r²SCAN+SOC predicts that TiRh7 (Fm-3m) (remark: doubtful: the k-mesh, or the interpolation on it, may be too coarse) has a density of states within about 0.2 eV of the Fermi level of 0.845 states/eV per atom.

DFT-PBEsol gives Hf2S (P63/mmc) a density of states within about 0.2 eV of the Fermi level of 0.448 states/eV per atom.

LDA (VWN) predicts that Pb$_{2}$Tl$_{2}$KCs (P4mm) (remark: doubtful: the k-mesh, or the interpolation on it, may be too coarse) has a density of states within about 0.2 eV of the Fermi level of 0.394 states/eV per atom.

LDA+U gives AmI$_{3}$ (P6$_{3}$/m) (remark: doubtful) a density of states within about 0.2 eV of the Fermi level of 0.762 states/eV per atom and a spin polarisation near the Fermi level of 44.79 %.

DFT-PBEsol predicts that BiMnNO (P4/nmm) (12 GPa) has a density of states within about 0.2 eV of the Fermi level of 0.565 states/eV per atom, a spin polarisation near the Fermi level of -44.72 % and a largest spin moment on one atom of 0.586 μB.

DFT-r2SCAN gives U2NBiSe2 (P-4m2) a density of states within about 0.2 eV of the Fermi level of 0.666 states/eV per atom, a spin polarisation near the Fermi level of 72.23 % and a largest spin moment on one atom of 2.652 μB.

DFT (LDA) gives CuPd (R-3m) (6 GPa) a density of states within about 0.2 eV of the Fermi level of 0.432 states/eV per atom and a mean Fermi velocity of 6.824 10⁵ m/s.

DFT-r2SCAN gives PtNi$_{5}$Ir$_{4}$ (Amm2) a density of states within about 0.2 eV of the Fermi level of 1.170 states/eV per atom, a spin polarisation near the Fermi level of -16.32 % and a largest spin moment on one atom of 0.750 μB.

PBEsol+SOC gives B19 TiAu (Pmma) a density of states within about 0.2 eV of the Fermi level of 0.912 states/eV per atom and a largest orbital moment on one atom, in size of 0.007 μB.

DFT-PBEsol predicts that Fe2Sb3 (R-3c) (-1.5% biaxial strain in the (0001) plane) has a density of states within about 0.2 eV of the Fermi level of 0.746 states/eV per atom, a spin polarisation near the Fermi level of -22.77 %, a largest spin moment on one atom of 0.492 μB, a magnetocrystalline anisotropy (positive for an easy axis) of 0.040 meV/atom, a magnetocrystalline anisotropy per volume (positive for an easy axis) of 0.348 MJ/m³ and an orbital moment of the most magnetic element of 0.023 μB.

DFT-PBEsol predicts that YSi$_{2}$ (Fm-3m) has a density of states within about 0.2 eV of the Fermi level of 0.554 states/eV per atom, a mean Fermi velocity of 7.377 10⁵ m/s and an energy relative to the I41/amd structure of 782.4 meV/atom.

optB88-vdW gives Mn$_{4}$WTa$_{5}$ (P4/mmm) (3 GPa) a density of states within about 0.2 eV of the Fermi level of 0.526 states/eV per atom.

AM05 gives SnHg$_{3}$Se$_{2}$Te$_{2}$ (P4/mmm) (at the lattice parameters of Pb$_{3}$SnSe$_{2}$Te$_{2}$) a density of states within about 0.2 eV of the Fermi level of 0.461 states/eV per atom.

DFT-PBEsol gives NiRb$_{3}$H$_{6}$ (Fm-3m) a density of states within about 0.2 eV of the Fermi level of 0.318 states/eV per atom, a shear modulus (Hill average) of 10.91 GPa, a Young's modulus (Hill average) of 27.83 GPa, an elastic constant C11 of 35.50 GPa, an elastic constant C12 of 13.31 GPa and an elastic constant C44 of 10.78 GPa.

DFT-r2SCAN predicts that TaVNi6 (Pmm2) (+2.4% biaxial strain in the (010) plane) has a density of states within about 0.2 eV of the Fermi level of 0.720 states/eV per atom, an energy relative to the unstrained cell of 17.13 meV/atom and a mean in-plane stress, positive in tension of 9.763 GPa.

DFT-r2SCAN gives Rh3Zn2Sb (P-3m1) (-1.6% uniaxial strain along [11-20]) a density of states within about 0.2 eV of the Fermi level of 0.381 states/eV per atom.

DFT (LDA) predicts that Rh$_{3}$CuCa$_{2}$ (R-3m) has a density of states within about 0.2 eV of the Fermi level of 1.007 states/eV per atom.

EV93 gives Li$_{3}$SbS$_{4}$ (I4/mmm) (4.5 GPa) (remark: doubtful: the average over energy may be far from the value at the Fermi level itself, and can even change the other way) a density of states within about 0.2 eV of the Fermi level of 0.453 states/eV per atom.

DFT (LDA) gives Cd$_{2}$Au$_{2}$ScY (P4/mmm) (+3% biaxial (110) strain at constant perpendicular cell length) a density of states within about 0.2 eV of the Fermi level of 0.537 states/eV per atom.

LDA (VWN) predicts that HfNb2Mo (Immm) has a density of states within about 0.2 eV of the Fermi level of 1.123 states/eV per atom and a mean Fermi velocity of 4.096 10⁵ m/s.

SOGGA gives NiPt$_{2}$Pd$_{3}$Fe$_{2}$ (Amm2) (uniaxial strain ∥ [010]: -4.5%) a density of states within about 0.2 eV of the Fermi level of 1.010 states/eV per atom, a spin polarisation near the Fermi level of -34.19 %, a largest spin moment on one atom of 2.879 μB and a uniaxial stress, positive in tension of -16.55 GPa.

DFT-r2SCAN gives NbRb$_{2}$Br$_{2}$I$_{4}$ (C2/m) (uniaxial strain ∥ [100]: +1%) a density of states within about 0.2 eV of the Fermi level of 1.019 states/eV per atom.

vdW-DF predicts that 1T-TiSe$_{2}$ (P-3m1) (uniaxial strain ∥ [1-100]: +1.5%) has a density of states within about 0.2 eV of the Fermi level of 0.270 states/eV per atom, a mean Fermi velocity of 2.550 10⁵ m/s, an energy relative to the unstrained cell of 1.590 meV/atom and a uniaxial stress, positive in tension of 1.386 GPa.

DFT-r2SCAN gives SbTe (Fm-3m) a density of states within about 0.2 eV of the Fermi level of 0.612 states/eV per atom and a mean Fermi velocity of 13.98 10⁵ m/s.

BEEF-vdW predicts that TiSe$_{3}$ (Cmcm) (1 GPa) has a density of states within about 0.2 eV of the Fermi level of 0.142 states/eV per atom.

MS-B86bl predicts that Ga$_{2}$PdPt$_{3}$Lu$_{2}$ (P3m1) has a density of states within about 0.2 eV of the Fermi level of 0.533 states/eV per atom.

DFT-r2SCAN predicts that HgSnZn2Te4 (C2/m) has a density of states within about 0.2 eV of the Fermi level of 0.202 states/eV per atom.

DFT-PBEsol gives Zn$_{4}$Co$_{3}$Fe (P4/mmm) a density of states within about 0.2 eV of the Fermi level of 1.353 states/eV per atom, a spin polarisation near the Fermi level of -76.90 % and a largest spin moment on one atom of 2.366 μB.

HSE03 gives Cu$_{2}$Pd$_{3}$W (P4/mmm) a density of states within about 0.2 eV of the Fermi level of 0.437 states/eV per atom.

DFT-HSE06 predicts that Ge$_{7}$C (Pmm2) (biaxially strained by +3% in the (010) plane) has a density of states within about 0.2 eV of the Fermi level of 0.026 states/eV per atom.

DFT-r2SCAN predicts that PtNiCo$_{8}$ (P3m1) has a density of states within about 0.2 eV of the Fermi level of 0.655 states/eV per atom, a spin polarisation near the Fermi level of -59.70 % and a largest spin moment on one atom of 1.922 μB.

TM predicts that TiMoSSe$_{3}$ (Pm) has a density of states within about 0.2 eV of the Fermi level of 0.578 states/eV per atom.